At the r2SCAN level, Ba16InGa7Nb8O48 (Fm-3m) shows a total magnetic moment per atom of 0.0 Bohr magnetons per atom.

At the HSE06, without spin-orbit coupling level, TiSi31C32 (P-43m) (wavelength: 355, thickness: 2000, diameter: 80, bias: 5, gap: HSE06, bands: semilocal) shows a calculated bandgap of the photodiode absorber of 2.33 eV.

At the r²SCAN with the gap of G0W0 from r²SCAN, with independent particles level, LiZnTiVN4 (Pc) (gap: G0W0, wavelength: 248, period: 100, width: 30, height: 150) shows a thin-film refractive index (n) at λ = 248 nm of 2.75 and an optical constant k of the film at 248 nm of 1.49.

At the r2SCAN level, Si7C (P-43m, No. 215) shows a K0 of 113 GPa.